Computed values

Calculations on a 2-atom Ni cluster on monolayer h-BN (lowest form found, unreacted with the surface) with PBEsol (remark: the same calculation in r2SCAN+rVV10 missed its lab check) yield a −E_form per atom of the adsorbed cluster, relative to isolated adatoms (positive = stable) of 0.61 eV, a single-atom removal energy, referenced to an isolated adatom on the surface of 1.23 eV, an E_form per atom (vs. bulk metal) of 3.32 eV and an average binding energy per atom of the supported cluster, free-atom reference (positive = bound) of 2.14 eV. With PBEsol, we obtain for Ir_4 on TiN(111) with the next N plane completely substituted by O (lowest form found, unreacted with the surface) (remark: the same calculation in r2SCAN+rVV10 missed its lab check; rests on an intact structure that is metastable against reacting with the surface; an idealized termination) a −E_form per atom of the adsorbed cluster, relative to isolated adatoms (positive = stable) of 2.60 eV, a single-atom removal energy, referenced to an isolated adatom on the surface of 3.95 eV and an energy to split into supported clusters of 2 and 2 atoms of 4.45 eV. With RPBE, we obtain for Pd6 cluster on Ta(110) (lowest form found, unreacted with the surface) (remark: the same calculation in r2SCAN+rVV10 missed its lab check) a −E_form per atom of the adsorbed cluster, relative to isolated adatoms (positive = stable) of -0.09 eV, a single-atom removal energy, referenced to an isolated adatom on the surface of -0.49 eV, an average binding energy per atom of the supported cluster, free-atom reference (positive = bound) of 4.28 eV, an energy to split into supported clusters of 4 and 2 atoms of -0.43 eV and an energy to split into supported clusters of 3 and 3 atoms of -0.41 eV. With rev-vdW-DF2, we obtain for Sb_2/ML-MoS2 (ML = monolayer) (lowest form found, unreacted with the surface) (remark: the same calculation in r2SCAN+rVV10 missed its lab check; a cluster changed between flat and heaped in this method) a −E_form per atom of the adsorbed cluster, relative to isolated adatoms (positive = stable) of 1.35 eV, a single-atom removal energy, referenced to an isolated adatom on the surface of 2.70 eV and an average binding energy per atom of the supported cluster, free-atom reference (positive = bound) of 1.85 eV. Calculations on Cu5 supported on H-capped Si(110), with a single H atom per top-layer Si atom (lowest form found, unreacted with the surface) with rev-vdW-DF2 (remark: the same calculation in r2SCAN+rVV10 missed its lab check; a larger cell may hold a lower, longer shape; rests on an intact structure that is metastable against reacting with the surface) yield a −E_form per atom of the adsorbed cluster, relative to isolated adatoms (positive = stable) of 0.74 eV, a single-atom removal energy, referenced to an isolated adatom on the surface of 0.67 eV, an E_form per atom (vs. bulk metal) of 1.52 eV, an average binding energy per atom of the supported cluster, free-atom reference (positive = bound) of 2.08 eV and an energy to split into supported clusters of 3 and 2 atoms of 1.19 eV. With r2SCAN+rVV10, we obtain for W_5 cluster adsorbed on W(110) (lowest form found, unreacted with the surface) (remark: this method missed its lab check) a −E_form per atom of the adsorbed cluster, relative to isolated adatoms (positive = stable) of 0.43 eV, a single-atom removal energy, referenced to an isolated adatom on the surface of 0.42 eV, an E_form per atom (vs. bulk metal) of 1.02 eV, an average binding energy per atom of the supported cluster, free-atom reference (positive = bound) of 7.33 eV and an energy to split into supported clusters of 3 and 2 atoms of 1.24 eV. Calculations on In_4 on the α-cristobalite SiO2(101) surface, surface F concentration 4.9 nm⁻² (lowest form found, unreacted with the surface) with PBEsol (remark: the same calculation in r2SCAN+rVV10 missed its lab check) yield a −E_form per atom of the adsorbed cluster, relative to isolated adatoms (positive = stable) of 1.26 eV, an average binding energy per atom of the supported cluster, free-atom reference (positive = bound) of 1.42 eV and an energy to split into supported clusters of 2 and 2 atoms of 2.43 eV. With r2SCAN+rVV10, we obtain for Ru_4 cluster on the clean distorted cubic TaN(100) surface (lowest form found, unreacted with the surface) (remark: this method missed its lab check; rests on an intact structure that is metastable against reacting with the surface; the program warned about an electronic state; the slab's magnetism may be an artefact; a soft, vacancy-free slab, unlike the real crystal) a −E_form per atom of the adsorbed cluster, relative to isolated adatoms (positive = stable) of 0.53 eV and a single-atom removal energy, referenced to an isolated adatom on the surface of 0.84 eV.